{"formula": "hydrolytic cleavage of the Ge–O bond in a Ge(OH)3-OSi(OH)3 cluster representing the oxide of SiGe in water", "case": "associative pathway in pure water, 3 extra explicit H2O", "xc": "r²SCAN-D4/SMD//B3LYP-D4", "remark": "this method missed its lab check; in ωB97M-V/SMD it lies below a neighboring minimum, so is no barrier from that side", "Gibbs free energy of the first transition state (Ge-O bond formation) relative to the separated reactants at 25 °C [kJ/mol]": 15.2, "ΔG(TS2, 2 H transfers) vs. separated reactants at 25 °C [kJ/mol]": 22.9, "Gibbs free energy change at 25 °C from the isolated reactants to the third transition state (transfer of hydrogen) [kJ/mol]": 28.3}
{"formula": "CH2F2 on Ir(111) bearing a (2×2) quarter layer of O at fcc sites", "case": "non-dissociative adsorption, θ = 0.98 nm⁻²", "xc": "vdW-DF2", "remark": "not checked against measurements", "adsorption energy, defined as E(adsorbate/surface) − E(surface) − E(free adsorbate) [eV]": -0.29}
{"formula": "a-In–Ga–Zn–O with cation ratio In:Ga:Zn = 4:1:1", "case": "In atom (bonded to 4 O at 1.99 to 2.06 Å), melt-quench model no. 2, without defects", "xc": "r²SCAN with semicore states", "remark": "such values missed their lab check, which had only other elements; a learned potential made the glass", "indium-115 quadrupolar coupling C_Q [MHz]": -137}
{"formula": "clean C54-TiSi2(001)", "case": "B atom (bonded to 3 Cl, and to Si of the surface) of intact adsorbed BCl3, adsorbed at an areal density of 0.64/nm²", "xc": "PBEsol ΔSCF on r²SCAN+rVV10 geometries", "remark": "not checked against measurements; the thin slab distorts; the surface is metastable, as it has a lower form", "B 1s binding energy shift relative to B bonded to 3 Cl in gas-phase BCl3, with the work function of the adsorbate-free surface added [eV]": -4.41}
{"formula": "elementary step NH3* → NH2* + H* on the Si-terminated (210) surface of HfSi (cell with b < c < a)", "xc": "optB88-vdW//rev-vdW-DF2", "remark": "the same calculation in rev-vdW-DF2 missed its lab check", "forward barrier Ea,fwd, referenced to the adsorbed reactant [eV]": 1.21, "saddle-point energy with respect to the gaseous reactant [eV]": -0.11}
{"formula": "HfN", "sg": "Fm-3m, cubic", "case": "Ag_i", "xc": "r2SCAN", "remark": "not checked against measurements; it pushes an atom of N off its site", "E_sol(Ag) vs. bulk Ag [eV]": 10.94}
{"formula": "InGaZnO4", "sg": "P2/m, monoclinic", "case": "nearest-neighbor N_O–Si_Ga pair, Ga/Zn row ordering, q = +1, point group C1", "xc": "PBEsol at r²SCAN's lattice", "⟨d(Si–O)⟩ over 3 O neighbors of the defect Si [Å]": 1.700, "N-Si bond distance at the defect site [Å]": 1.768}
{"formula": "Mo(110) with one threefold-site O atom per two top-layer Mo atoms (2×1 periodicity)", "case": "Al atom (in C2H6Al; bonded to 2 C, and to 2 O of the surface) of reacted AlMe3 (split into C2H6Al (on O) and CH3 (on Mo)), adsorbed at an areal density of 0.89/nm²", "xc": "r²SCAN ΔSCF on r²SCAN+rVV10 geometries", "remark": "its lab check passed, but had no case like this; its calibration, in a metal, may not carry over; other products may be lower", "Al 2p3/2 binding energy (referenced to the Fermi level, calibrated to one measured line) [eV]": 73.18}
{"formula": "Cu substituting for W at the (211) twin boundary in C11b WSi2", "case": "one solute atom per 0.85 nm²", "xc": "RPBE", "remark": "not checked against measurements", "segregation energy at the most stable site, relative to a substitutional site in bulk WSi2 (negative = favorable segregation) [eV]": -0.92}
{"formula": "amorphous GaZnO_x (Ga/Zn = 2/1)", "case": "O atom (bonded to 3 Ga; 3.48 Å from the defect) at an O vacancy holding one H (charge +1; as H on metal; the missing O was bonded to 2 Ga and 1 Zn; nearest metals Ga at 1.8 Å, Zn at 2.2 Å, Ga at 2.8 Å, Ga at 3.1 Å and Ga at 3.3 Å)", "xc": "HSE06 on r²SCAN geometries", "remark": "such values missed their lab check; a learned potential made the glass", "oxygen-17 quadrupolar coupling C_Q [MHz]": 5.54}
{"formula": "gas-phase reaction TiCp(NEt2)3 → TiCp(NEt2)2 + NEt2", "xc": "a collision-limit estimate on ωB97M-V//PBE0-D3(BJ)", "remark": "not checked against measurements", "upper bound on log10(k∞/s⁻¹) at 200 °C": -5.5, "upper bound on log10(k∞/s⁻¹) at 300 °C": -0.8, "upper bound on log10(k∞/s⁻¹) at 400 °C": 2.4}
{"formula": "LaPd2Sb2", "sg": "P4/nmm, tetragonal", "case": "geometry optimized at the r²SCAN level", "xc": "r²SCAN with spin–orbit coupling + Boltzmann transport with a constant relaxation time", "remark": "the same calculation in r2SCAN missed its lab check on Hall coefficients for a constant mean free path", "ordinary low-field Hall coefficient RH for B ∥ a at 295 K (negative for electrons) [×10⁻¹⁰ m³/C]": 6.69, "low-field ordinary Hall coeff. (295 K, B ∥ c, n-type negative) [×10⁻¹⁰ m³/C]": -1.95, "direction-averaged ordinary low-field Hall coefficient RH at 295 K (negative for electrons) [×10⁻¹⁰ m³/C]": 3.81}
{"formula": "isolated Ti⁰–V⁰ atom pair", "case": "lowest-lying electronic state obtained", "xc": "scalar-relativistic r²SCAN", "energy of the HOMO with the atoms 0.5 Å apart [eV]": -2.77, "energy of the HOMO with the atoms 0.6 Å apart [eV]": -2.77, "energy of the HOMO with the atoms 0.7 Å apart [eV]": -2.94, "energy of the HOMO with the atoms 0.8 Å apart [eV]": -3.10, "energy of the HOMO with the atoms 0.9 Å apart [eV]": -5.46, "energy of the HOMO with the atoms 1 Å apart [eV]": -3.86}
{"formula": "intermediate of the gas-phase ligand exchange Ir(acac)(CO)2 + SiH(CH3)3 → IrH(CO)2 + Si(CH3)3(OC(CH3)(CHC(CH3)(O)))", "case": "singlet, whose only reacting bonds are the old Ir-O and the new Ir-H; acac: acetylacetonate", "xc": "PBE0-D3(BJ)//ωB97X-D3(BJ)", "remark": "not checked against measurements", "ΔH(298 K) relative to separated reactants [kJ/mol]": -32.7}
{"formula": "amorphous In-Ga-Zn oxide (In:Ga:Zn = 1:2:1)", "case": "O atom (bonded to 1 In, 1 Ga and 1 Zn; 3.39 Å from the defect) at an O vacancy (charge 0; the missing O was bonded to 2 Ga and 1 Zn; nearest metals Ga at 1.5 Å, Ga at 1.6 Å, Zn at 2.1 Å, Zn at 3.4 Å and Ga at 3.5 Å)", "xc": "r2SCAN", "remark": "not checked against measurements; a learned potential made the glass; with the core hole its sign may differ", "initial-state ΔBE(O 1s) vs. the O mean in the defect-free film [eV]": -0.31, "O 1s binding energy shift in the initial-state approximation, relative to the same atom without the defect [eV]": -0.10}
{"formula": "beta-SiC", "case": "Rh_Si, +1 charge state, 1 × 10²⁰ defects per cm³, excluding phonon scattering by free carriers", "xc": "r²SCAN + T-matrix and Boltzmann transport", "remark": "this method missed its lab check on dopants that give free carriers; the defect's scattering is probably a little low; may not be converged in the phonon mesh", "phonon thermal conductivity at 200 K [W m-1 K-1]": 294, "phonon thermal conductivity at 400 K [W m-1 K-1]": 174, "phonon thermal conductivity at 600 K [W m-1 K-1]": 125}
{"formula": "a 2-atom Ir cluster on α-cristobalite SiO2(101) with 4.9 Si-H per nm²", "case": "lowest form found, including any reaction with the surface", "xc": "PBEsol", "remark": "the same calculation in r2SCAN+rVV10 missed its lab check; it reacts with the surface, and a lower structure may well be missing", "E_f/atom, referenced to the bulk metal [eV]": 2.90, "binding energy per atom relative to free atoms (positive = bound) [eV]": 5.47}
{"formula": "amorphous HfO2 with 6.7 F/nm²", "case": "reaction Hf* + 4 F* + 4 CH4(g) → Hf vacancy + Hf(CH3)4(g) + 4 HF(g) at a top Hf atom (originally bonded to 5 F and 1 O), 1.19 nm^2 surface supercell", "xc": "r²SCAN+rVV10", "remark": "this method missed its lab check on which materials etch; one patch of a glass that a learned potential made; the surface is metastable, as it has a lower form", "net reaction energy per atom removed [eV]": 14.17}
{"formula": "V_O near the a-Al2O3/a-InGa3Zn2O8 interface", "case": "1.7 Å into the amorphous InGa3Zn2O8 from interface 2, total charge 0, reaction: the O vacancy + H2 → 2 H on its cations", "xc": "HSE06 + transition-state theory with a kT/h prefactor", "remark": "one path at one site in one model; an end point may not be fully relaxed; not checked against measurements", "log10 kf (kf in s⁻¹, ZPE-corrected) at 125 °C": -0.8, "log10 kf (kf in s⁻¹, ZPE-corrected) at 400 °C": 5.1, "zero-point-corrected log10 of the reverse reaction rate in s⁻¹ at 125 °C": -2.3, "zero-point-corrected log10 of the reverse reaction rate in s⁻¹ at 400 °C": 4.2}
{"formula": "PtCd", "sg": "P4/mmm", "xc": "HSE06", "remark": "not checked against measurements", "product of bulk resistivity and electron mean free path for current along a, with constant mean free path [×10⁻¹⁶ Ω m²]": 14.0, "ρ₀λ product along c (constant mean free path approximation) [×10⁻¹⁶ Ω m²]": 9.08, "product of bulk resistivity and electron mean free path, averaged over current directions, with constant mean free path [×10⁻¹⁶ Ω m²]": 11.8}
{"formula": "O at the Σ7(321)[-111] symmetric tilt GB in bcc W", "case": "interstitial site, solute coverage 5.32 atoms/nm²", "xc": "PBEsol with spin–orbit coupling + Landauer transport", "remark": "the same calculation in r2SCAN missed its lab check on pure metals' clean boundaries; the solute changed the boundary's structure; may not be converged", "excess specific resistance relative to the clean boundary [fΩ m²]": 0.61, "area-normalized resistance [fΩ m²]": 1.89, "electron reflection coefficient R (mean) [%]": 59.4, "areal Landauer conductance [×10¹⁵ S/m²]": 0.3145}
{"formula": "bare Ru(0001)", "case": "(ethylcyclopentadienyl)(pyrrolyl)ruthenium adsorbed on a full inhibitor layer of bis(dimethylamino)dimethylsilane (bound by SiMe2(NMe2)2 → SiC6H17N2* + ½ H2; 1.9 per nm²), less one molecule per cell,, 1.57 nm² cell", "xc": "rev-vdW-DF2//r²SCAN+rVV10", "remark": "not checked against measurements", "energy of molecular adsorption, with negative values meaning bound [eV]": -1.31}
{"formula": "unpassivated germanium (100) in the p(2×2) tilted-dimer structure", "case": "N atom (in F2N; bonded to 2 F, and to Ge of the surface) of reacted NF3 (split into F2N (on Ge) and F (on Ge)), adsorbed at an areal density of 0.78/nm²", "xc": "PBEsol ΔSCF on r²SCAN+rVV10 geometries", "remark": "not checked against measurements; other products may be lower; less sure, as electrons probably drifted into a level that the hole pulls down", "nitrogen 1s core-electron binding energy shift (ΔCEBE) from N bonded to 3 F in gaseous NF3 [eV]": -7.96}
{"formula": "HfZrO4", "sg": "Pc", "case": "Cu on Hf's site, polar orthorhombic phase, Hf and Zr in alternate (001) planes, charge +1, spin 2, about C1 symmetry", "xc": "DD-PBE0 on HSE06 geometries", "remark": "this charge is never the stable one; a lower, rearranged state exists", "net spin magnetization summed over all Cu sites [electrons]": 0.99, "net spin magnetization summed over all Hf sites [electrons]": -0.02, "net spin magnetization summed over all O sites [electrons]": 3.06, "net spin magnetization summed over all Zr sites [electrons]": -0.03}
{"formula": "MoFCl⁻ + O dissociation channel of electron attachment to an isolated MoOFCl molecule", "xc": "ωB97M-V//ωB97X-D3(BJ)", "remark": "not checked against measurements", "0 K thermochemical threshold energy [eV]": 4.75}
{"formula": "C", "sg": "Fd-3m, cubic", "case": "Au_C, uncharged, 3 unpaired e⁻", "xc": "r2SCAN", "distance of the gold atom from its nominal lattice position [Å]": 0.00}
{"formula": "(100) facet of HfF4", "case": "ligand transfer F* + SiCl(CH3)3 → Cl* + SiF(CH3)3, which hands Cl to a top Hf atom (originally bonded to 6 F), 1.52 nm^2 surface supercell", "xc": "r²SCAN+rVV10", "Bader charge of the reacting Hf atom in the activated complex [e]": 2.89, "Bader charge of the reacting F atom in the activated complex [e]": -0.78, "Bader charge of the reacting Si atom in the activated complex [e]": 2.88, "Bader charge of the reacting Cl atom in the activated complex [e]": -0.64}
{"formula": "clean Pt(111) vs. amorphous SiO2 with 4.1 OH/nm²", "case": "initial uptake of tetrakis(dimethylamido)molybdenum with no inhibitor, at 10 Pa precursor", "xc": "transition-state theory on r²SCAN+rVV10 (no better than guessing on published processes)", "remark": "this method missed its lab check on sticking probabilities; first steps on ideal surfaces, not a film's selectivity; one patch of a glass that a learned potential made; the slab has a lower form; this approach missed its lab check on selectivity; uptake on Pt(111) may be too high; uptake on SiO2 may be too high", "base-10 logarithm of the uptake rate on Pt(111) relative to SiO2 at 150 °C": 0.0, "base-10 logarithm of the uptake rate on Pt(111) relative to SiO2 at 250 °C": 0.0, "base-10 logarithm of the uptake rate on Pt(111) relative to SiO2 at 350 °C": 0.0}
{"formula": "Co", "sg": "P63/mmc", "case": "cleavage through a sheet of Ti on Co sites in the (0001) plane, 4.78 Ti per nm² or 1 per 4 primitive cells of the plane, neutral cell, cut between atomic planes 1.98 Å apart", "xc": "r²SCAN on rescaled PBEsol geometries", "remark": "not checked against measurements", "rigid ΔW_sep per Ti atom (doped minus pure crystal) [eV]": -0.02, "critical cleavage stress σc for rigid separation, estimated at the PBEsol peak-stress opening [GPa]": 33.4, "relative change in maximum cleavage stress compared with the pristine crystal, estimated at the PBEsol peak-stress separation [%]": -3.8}
{"formula": "Zr5CSb3", "sg": "P63/mcm", "case": "r2SCAN structure", "xc": "HSE06 + Boltzmann transport with a constant mean free path", "remark": "the same calculation in r2SCAN missed its lab check", "ordinary low-field Hall coefficient RH for B ∥ a at 295 K (negative for electrons) [×10⁻¹⁰ m³/C]": -5.28, "low-field ordinary Hall coeff. (295 K, B ∥ c, n-type negative) [×10⁻¹⁰ m³/C]": -18.6, "direction-averaged ordinary low-field Hall coefficient RH at 295 K (negative for electrons) [×10⁻¹⁰ m³/C]": -9.74}
{"formula": "the gas-phase dissociative ionization e⁻ + SiH2Cl2 → SiHCl2 + H⁺ + 2 e⁻", "xc": "CCSD(T)//ωB97X-D3(BJ)", "remark": "not checked against measurements", "0 K thermochemical threshold energy [eV]": 17.51}
{"formula": "freestanding anatase (I41/amd) TiO2 (112) slab with 6 cation layers", "case": "2 N substituted for 3 O, 1× per 29 Å² surface cell on each side", "xc": "HSE06 on r²SCAN+rVV10 geometries", "remark": "this method missed its lab check; the k-mesh can miss a band edge", "ionization energy from the bulk VBM averaged over both surfaces [eV]": 7.79}